Simulation summary

Q: What does PET-OMat-S (machine-learned potential) give for Pd2Ge2TeSe [P21] (remark: without LO-TO splitting)?
A: The ω_max(Γ) is 211 cm^-1.

Q: What does LDA give for CaCu2In [R-3m]?
A: The compression modulus is 51 GPa.

Q: What does HSE06 give for Ti2Cu3 [I4/mmm] (+1% biaxial (001) strain at constant perpendicular cell length) (remark: doubtful: the k-mesh, or the interpolation on it, may be too coarse)?
A: The largest on-site spin moment is 0.608 Bohr magnetons.

Task: estimate the HSE06 result for Zn2In2As2SeS [Pm] (+1.12% shear strain between [100] and [010]).
Answer: calculated bandgap energy 0.96 eV

Task: estimate the r²SCAN result for ScAl2Ga2N5 [Imm2] (Imm2 order with 40% unlike pairs).
Answer: mean atomic volume 11.6 Å³ per atom

Q: What does PBEsol give for U2Ta [P6/mmm]?
A: The mean atomic volume is 18.6 Å³ per atom.

Q: What does optB88-vdW give for Ag3ZrSe4 [Pc] (remark: doubtful: it includes the strain energy of another functional's geometry)?
A: The ΔE_f is -0.36 eV atom⁻¹.

Task: estimate the PBEsol result for Ag2AuIn [P4/mmm].
Answer: near-Fermi-level density of states (DOS, window half-width ≈ 0.2 eV) 0.280 states/eV per atom, average electron speed at the Fermi level 12.57 10⁵ m/s, G_H 26.38 GPa, VRH-averaged elastic modulus E 73.59 GPa, elastic modulus C11 137.4 GPa and elastic modulus C12 117.8 GPa

Task: estimate the MACE-MPA-0 (machine-learned potential) result for HfZr2Co9 [R-3m] (biaxial ε_∥ = +2%, (0001) plane).
Answer: mean atomic volume 13.6 Å³ per atom

Task: estimate the PET-OMat-S (machine-learned potential) result for WTi2Ge3 [Amm2].
Answer: G_H 55.03 GPa, VRH-averaged elastic modulus E 144.8 GPa, VRH Poisson's ratio 0.315, polycrystalline longitudinal sound velocity 4.856 km s⁻¹, aggregate shear-wave velocity V_S 2.522 km s⁻¹ and Debye temperature derived from elastic moduli 334.1 K

Task: estimate the rSCAN result for CsNa2SbSe4 [I-42m].
Answer: effective mass of electrons 0.83 m0

Q: What does rev-vdW-DF2 give for HRhS2 [Pmn21] (+1.6% biaxial strain in the (010) plane)?
A: The calculated bandgap energy is 0.33 eV.

Task: estimate the optB88-vdW result for HfIrSi [Pnma] (remark: doubtful: it includes the strain energy of another functional's geometry).
Answer: ΔE_f -1.03 eV atom⁻¹

Task: estimate the LC-ωPBE result for beta-GaS [P63/mmc] (under +6.75% shear between [11-20] and [1-100]).
Answer: calculated lowest direct bandgap 7.653 eV
As measured, unstrained GaS (P63/mmc) has a smallest direct gap of 2.83 eV (single crystal, 298 K, E0 reflection peak at zone centre, possibly excitonic, same for both polarizations).

Q: What does rev-vdW-DF2 give for MgPt4PdSb [P4/mmm] (biaxial ε_∥ = +1.5%, (001) plane)?
A: The near-Fermi-level density of states (DOS, window half-width ≈ 0.2 eV) is 0.400 states/eV per atom.

Task: estimate the PET-OMAD-S (machine-learned potential) result for In6AlAs7 [R3m].
Answer: mean atomic volume 27.5 Å³ per atom

Q: What does PBEsol give for ordered MnAl0.5In0.5 [P4/mmm]?
A: The near-Fermi-level density of states (DOS, window half-width ≈ 0.2 eV) is 0.556 states/eV per atom, the average electron speed at the Fermi level is 4.461 10⁵ m/s, the spin polarization ratio near the Fermi energy is -37.31 %, the G_H is 71.06 GPa, the VRH-averaged elastic modulus E is 179.0 GPa and the elastic modulus C11 is 205.9 GPa.

Q: What does r2SCAN+D3(BJ) give for WMoSSe3 [Pm] (-1.6% uniaxial strain along [010])?
A: The hole effective mass m_h* harmonically averaged over directions is 0.883 m0, the strain energy is 3.346 meV/atom and the tension-positive uniaxial stress is -3.330 GPa.

Q: What does HSE06 give for rock-salt LaN [Fm-3m]?
A: The calculated bandgap energy is 0.73 eV.

Task: estimate the r²SCAN result for A15 V3Si [Pm-3n] (under +2.25% shear between [110] and [001]).
Answer: mean nearest-neighbour distance 2.409 Å, shortest Si nearest-neighbour distance 2.617 Å and distance from Si to its farthest first-shell neighbor 2.620 Å

Task: estimate the SCAN result for GeSnO2Br2 [P4mm].
Answer: near-Fermi-level density of states (DOS, window half-width ≈ 0.2 eV) 0.495 states/eV per atom

Q: What does MACE-MPA-0 (machine-learned potential) give for Sr2LaTaO6 [C2/m]?
A: The mean atomic volume is 15.6 Å³ per atom.

Task: estimate the vdW-DF-cx result for U2NiZnSn2 [P-6m2] (+3% biaxial strain in the (0001) plane).
Answer: near-Fermi-level density of states (DOS, window half-width ≈ 0.2 eV) 1.347 states/eV per atom, spin polarization ratio near the Fermi energy 27.91 % and largest on-site spin moment 2.462 Bohr magnetons

Q: What does r²SCAN give for Ta2WB6 [R-3m] (-2% uniaxial strain along [11-20])?
A: The mean atomic volume is 9.0 Å³ per atom.

Q: What does PBEsol give for Ti2InGe [P4/mmm]?
A: The lowest ω_opt(Γ) (< 0 if imaginary) is 98.88 cm^-1.

Q: What does PBEsol give for MnFe2Pt2Pd5 [P4mm] (-0.8% biaxial strain in the (001) plane) (remark: doubtful)?
A: The strain energy is 1.509 meV/atom.

Task: estimate the PBEsol+D3 result for SrHOCl [P63mc].
Answer: effective mass of electrons 0.40 m0

Task: estimate the MS-B86bl result for Mn3Pt [P-4m2] (biaxial ε_∥ = +4.5%, (100) plane).
Answer: near-Fermi-level density of states (DOS, window half-width ≈ 0.4 eV) 0.639 states/eV per atom and largest on-site spin moment 3.456 Bohr magnetons
In the lab, unstrained Mn3Pt (phase not stated) shows an ordered moment of 3 μB (for Mn, triangular structure, neutron diffraction).

Task: estimate the GFN1-xTB (tight binding) result for AuRh7 [Fm-3m] (uniaxial strain ε = -1.2% along [110]).
Answer: mean atomic volume 14.7 Å³ per atom

Task: estimate the r2SCAN+rVV10 result for SnMoSe4 [Cm].
Answer: ΔE_f -0.30 eV atom⁻¹

Q: What does HSE06+D3(BJ) give for C5H5BO4 [P21/c] (biaxial ε_∥ = -1.2%, (001) plane) (remark: doubtful)?
A: The effective mass of electrons is 5.02 m0.

Task: estimate the PBEsol result for Mo2Ni3Au3 [Pmmn].
Answer: ΔE_f 0.17 eV atom⁻¹